DFT results

Formula & Space group & Functional & Remark & Magnetic moment [μB per atom] \\
\hline
InPd2 & I4/mmm & r²SCAN & - & 0.00 \\
thallium(I) orthoborate (Tl3BO3) & P63/m & HSEsol & - & 0.00 \\
super-Cmcm indium monoantimonide & - & r2SCAN+rVV10 & - & 0.00 \\
Y2Cu2O5 & Pnn2 & r²SCAN & the magnetic order is undecided & 0.00 \\
molybdenum(III) fluoride (MoF3) & Pm-3m & r2SCAN+U & - & 0.00 \\
Sn3CoZr2Hf3 & P63/mcm & r²SCAN & - & 0.06 \\
tungsten monocarbide (WC) & Pm-3m & r²SCAN & - & 0.00 \\
AlSiP3 & Pnma & PBE & - & 0.00 \\
perovskite erbium ferrite & - & r2SCAN+U & 4f moments left out & 0.00 \\
Rb3As7 & R3m & r2SCAN+rVV10 & - & 0.00 \\
Li4BO2I3 & P21 & PBE & - & 0.00 \\
ThCa2I6 & P21/m & r2SCAN+rVV10 & - & 0.00 \\
CrFe2CuS5 & P21/c & r²SCAN & - & 0.00 \\
SBr5PO & P21/m & r2SCAN+D4 & - & 0.00 \\
BaSrPBr & R3m & r²SCAN & - & 0.00 \\
Sb3B5O12 & Cm & PBE & - & 0.00 \\
PdSO4 & C2/c & r²SCAN & - & 0.00 \\
Pd3Ni & R-3m & r²SCAN & - & 0.47 \\
BaPdZnP2 & I-4m2 & r²SCAN & - & 0.00 \\
Ba3SnO & Imma & PBE & - & 0.00 \\
Pb2TlF5 & Cmcm & r²SCAN & - & 0.00 \\
LHO pyrochlore & - & HSE06 & - & 0.00 \\
RbBO4H4 & I-4 & r2SCAN+rVV10 & - & 0.00 \\
Au2Pd5Y & P4/mmm & r²SCAN & - & 0.00 \\